DFT results

crystal & system & theory & remark & shortest Mg–N interatomic distance involving the solute [Å] & shortest Mg–Mo interatomic distance involving the solute [Å] & shortest Mg–Ti interatomic distance involving the solute [Å] & Bader charge on the Mg solute atom [e] & magnesium solute atomic volume from Voronoi analysis [Å^3] \\
\hline
interfacial Mg at coincident Mo(110)/TiN(001) & solute at its lowest-energy site, one per 0.84 nm², with TiN strained -1.9% and -4.1% to fit a 12:10 surface-cell match at 26.2° rotation & r2SCAN meta-GGA & an idealized interface, with no sites tried inside the TiN & 2.15 & 2.74 & 2.80 & 1.54 & 18.0 \\